Simulation summary

Task: estimate the DFT-PBEsol result for Au substituting for Ag in AgTlO2 (space group R-3m) (6.25% Au) (remark: doubtful).
Answer: D(E) averaged from about 0.4 eV below to about 0.4 eV above E_F 0.290 states/eV per atom

Task: estimate the AM05 result for a neutral Ni-on-Cu antisite in Ru2Ni3CuAl6 (space group P4mm) (48-atom cell).
Answer: D(E) averaged from about 0.4 eV below to about 0.4 eV above E_F 0.455 states/eV per atom

Task: estimate the hybrid DFT (HSE06) result for Zr incorporated on the Ti sublattice (Zr_{Ti}) (site 2 of 2) in Ti3NbGe8 (space group C222) (1 in 6).
Answer: D(E) averaged from about 0.4 eV below to about 0.4 eV above E_F 0.246 states/eV per atom

Task: estimate the DFT-PBEsol result for Bi substituting for W (site 3 of 3) in HfW3N2 (space group P4mm) (16.7% Bi).
Answer: D(E) averaged from about 0.4 eV below to about 0.4 eV above E_F 0.429 states/eV per atom

Task: estimate the HSE12s result for a neutral N vacancy (V_{N}) (site 2 of 4) in Ti4Nb3N7 (space group C2/m) (42-atom cell).
Answer: D(E) averaged from about 0.4 eV below to about 0.4 eV above E_F 0.306 states/eV per atom

Task: estimate the DFT (r2SCAN) result for Chevrel-phase NpMo6Se8.
Answer: D(E) averaged from about 0.4 eV below to about 0.4 eV above E_F 0.390 states/eV per atom, spin polarization near the Fermi level 34.77 % and maximum atom-resolved spin moment 3.485 Bohr magnetons

Q: What does MS1 give for V2Ir3Pt3 (space group P-6m2) (remark: doubtful: the cells may be in different spin or electronic states, so their differences needn't come from the stated change)?
A: The D(E) averaged from about 0.4 eV below to about 0.4 eV above E_F is 0.810 states/eV per atom.

Q: What does r²SCAN+SOC give for Cd substituting for Sn in ScAgSn (space group P63mc) (1 in 12)?
A: The D(E) averaged from about 0.4 eV below to about 0.4 eV above E_F is 0.306 states/eV per atom.

Q: What does DFT-PBEsol give for B incorporated on the C sublattice (B_{C}) in Ti3ZnCN (space group P-3m1) (1 in 8)?
A: The D(E) averaged from about 0.4 eV below to about 0.4 eV above E_F is 0.489 states/eV per atom.

Task: estimate the DFT-PBEsol result for Sn incorporated on the Al sublattice (Sn_{Al}) (4-fold site) in Sr3Pd2Al9 (space group Immm) (5.56% Sn).
Answer: D(E) averaged from about 0.4 eV below to about 0.4 eV above E_F 0.409 states/eV per atom

Task: estimate the hybrid DFT (HSE06) result for Mn incorporated on the Pd sublattice (Mn_{Pd}) in PdTe5 (space group P2/m) (1 in 4).
Answer: D(E) averaged from about 0.4 eV below to about 0.4 eV above E_F 0.322 states/eV per atom, spin polarization near the Fermi level 15.10 %, net μ_spin per cell 3.864 Bohr magnetons and maximum atom-resolved spin moment 4.376 Bohr magnetons

Q: What does rev-vdW-DF2 give for Nb substituting for Ta in TaWS2Te2 (space group P-6m2) (11.1% Nb) (remark: doubtful: the cells may differ in a second way, such as a distortion that only some of them made, so their differences needn't come from the stated change)?
A: The D(E) averaged from about 0.4 eV below to about 0.4 eV above E_F is 0.618 states/eV per atom.

Q: What does optB88-vdW give for VNbO4 (space group P-6m2)?
A: The D(E) averaged from about 0.4 eV below to about 0.4 eV above E_F is 0.478 states/eV per atom, the spin polarization near the Fermi level is -5.45 % and the maximum atom-resolved spin moment is 0.626 Bohr magnetons.

Task: estimate the DFT-PBEsol result for HfTaNi6 (space group P-6m2).
Answer: D(E) averaged from about 0.4 eV below to about 0.4 eV above E_F 0.460 states/eV per atom

Task: estimate the hybrid DFT (HSE06) result for La6Rh2CoPt (space group R3).
Answer: D(E) averaged from about 0.4 eV below to about 0.4 eV above E_F 0.559 states/eV per atom

Task: estimate the BEEF-vdW result for Mn incorporated on the Ru sublattice (Mn_{Ru}) (site 3 of 3) in Ru6RhAl7 (space group P4/mmm) (8.33% Mn).
Answer: D(E) averaged from about 0.4 eV below to about 0.4 eV above E_F 0.648 states/eV per atom, spin polarization near the Fermi level -8.86 %, net μ_spin per cell 3.072 Bohr magnetons and maximum atom-resolved spin moment 2.765 Bohr magnetons

Q: What does DFT-PBEsol give for FeNi14Si (space group P4/mmm)?
A: The D(E) averaged from about 0.4 eV below to about 0.4 eV above E_F is 1.299 states/eV per atom, the spin polarization near the Fermi level is -45.04 % and the maximum atom-resolved spin moment is 2.732 Bohr magnetons.

Task: estimate the DFT (r2SCAN) result for TlPdF3 (space group Pm-3m).
Answer: D(E) averaged from about 0.4 eV below to about 0.4 eV above E_F 0.277 states/eV per atom

Q: What does DFT-PBEsol give for a neutral Ga interstitial (Ga_{i}) in Y2PdGa7 (space group P4mm) (30-atom cell)?
A: The D(E) averaged from about 0.4 eV below to about 0.4 eV above E_F is 0.361 states/eV per atom.

Task: estimate the DFT (r2SCAN) result for Rh5Al (space group Cmmm).
Answer: D(E) averaged from about 0.4 eV below to about 0.4 eV above E_F 1.077 states/eV per atom

Q: What does r²SCAN+rVV10 give for Nb3CoSb (space group P21/m)?
A: The D(E) averaged from about 0.4 eV below to about 0.4 eV above E_F is 0.725 states/eV per atom.

Task: estimate the hybrid DFT (HSE06) result for P substituting for B in YB6 (space group Pm-3m) (1 in 48).
Answer: D(E) averaged from about 0.4 eV below to about 0.4 eV above E_F 0.115 states/eV per atom

Q: What does hybrid DFT (HSE06) give for a neutral Tl interstitial (Tl_{i}) in FrTl2In (space group P21/m) (32-atom cell)?
A: The D(E) averaged from about 0.4 eV below to about 0.4 eV above E_F is 0.404 states/eV per atom.

Q: What does HISS give for Sr8ZnBi5 (space group I-4)?
A: The D(E) averaged from about 0.4 eV below to about 0.4 eV above E_F is 0.345 states/eV per atom.

Task: estimate the hybrid DFT (HSE06) result for Mo2Ru3Co2 (space group P3m1).
Answer: D(E) averaged from about 0.4 eV below to about 0.4 eV above E_F 0.577 states/eV per atom, spin polarization near the Fermi level -5.07 % and maximum atom-resolved spin moment 2.292 Bohr magnetons

Task: estimate the r²SCAN+SOC result for TaW5Au2 (space group P-4m2).
Answer: D(E) averaged from about 0.4 eV below to about 0.4 eV above E_F 0.791 states/eV per atom

Task: estimate the DFT (r2SCAN) result for Cd incorporated on the Mg sublattice (Cd_{Mg}) (next to 4 Au, 4 Ir and 6 Mg) in Mg3IrAu2 (space group P4/mmm) (1 in 12).
Answer: D(E) averaged from about 0.4 eV below to about 0.4 eV above E_F 0.280 states/eV per atom

Q: What does r²SCAN+D3(BJ) give for Pd8Al7Ga (space group I4/mmm) (close pair)?
A: The D(E) averaged from about 0.4 eV below to about 0.4 eV above E_F is 0.319 states/eV per atom and the E_int of the pair (< 0 for attraction) is -0.006 eV.

Q: What does r²SCAN-L give for a neutral Sc vacancy (V_{Sc}) in ScAgGa (space group P-6m2) (36-atom cell)?
A: The D(E) averaged from about 0.4 eV below to about 0.4 eV above E_F is 0.579 states/eV per atom.

Q: What does BEEF-vdW give for Ca2CoNiN2 (space group P42/mnm)?
A: The D(E) averaged from about 0.4 eV below to about 0.4 eV above E_F is 0.464 states/eV per atom, the spin polarization near the Fermi level is 8.78 % and the maximum atom-resolved spin moment is 0.896 Bohr magnetons.

Q: What does MS-PBEl give for Ag incorporated on the Pt sublattice (Ag_{Pt}) (site 2 of 4) in Pt9Zn2Sn (space group P4/mmm) (1 in 18)?
A: The D(E) averaged from about 0.4 eV below to about 0.4 eV above E_F is 0.654 states/eV per atom.

Task: estimate the DFT (r2SCAN) result for W substituting for V in VCr2AlB4 (space group Pmmm) (1 in 4).
Answer: D(E) averaged from about 0.4 eV below to about 0.4 eV above E_F 0.355 states/eV per atom